SnCr<sub>3</sub> (space group P6<sub>3</sub>/mmc) | GGA-PBEsol | computed E<sub>gap</sub> 0.00 eV
ZnCaP (space group C2/m) | HSE | median energy of optical transitions 4.286 eV
TiCdMg2 (space group P4/mmm) | HSE | cell volume per atom 19.7 Å3/atom
Co<sub>2</sub>DyBC (space group I4mm) | PBEsol+DMFT | largest persistent d-electron local moment in the paramagnet 0.022 μ_B | maximum equal-time d-shell moment 1.423 μ_B | quasiparticle mass enhancement 1/Z 1.129
MoTi<sub>4</sub> (space group I4/m) | GGA-PBEsol | cell volume per atom 16.2 Å3/atom
ZrCeS<sub>4</sub> (space group P4/nmm), 2 + 2 superlattice | MS-PBEl | median energy of optical transitions 2.753 eV
FeCu<sub>3</sub>Se<sub>2</sub>S<sub>2</sub> (space group P-42m), 2 + 2 superlattice | LDA | magnetic moment per atom 0.38 μB/atom
AlCoCr (space group I4mm) | GGA-PBEsol | enthalpy of formation -0.20 eV atom⁻¹